Crystal  Space group  Functional  Calculated band gap in one spin channel [eV]
SrCmN2  R-3m, no. 166  hybrid DFT (HSE06)  3.20
Sr3Mn2O5Cl2  I4/mmm, no. 139  hybrid DFT (HSE06)  4.84
BaCuVTe3  Cmcm, no. 63  hybrid DFT (HSE06)  1.07
Li2Fe3PtO8  R-3m  hybrid DFT (HSE06)  2.82
Ni3FeSn2(PO4)6  R3, no. 146  hybrid DFT (HSE06)  3.72
Pu3Br3Cl4  I-43d  hybrid DFT (HSE06)  6.38
Li8InO6  R-3, no. 148  hybrid DFT (HSE06)  6.29
Cu2Br3  Imm2, no. 44  hybrid DFT (HSE06)  3.92